First-principles data

At the DFT-r2SCAN level, Ir₅Ti (Cmmm) (remark: without LO-TO splitting) shows an ω_max(Γ) of 262 cm^-1.